crystal & symmetry & functional & plasma energy of the free electrons [eV] \\
\hline
Al3MgCu12S15Cl & R3m, rhombohedral & r2SCAN, from the optical spectrum & 2.34 \\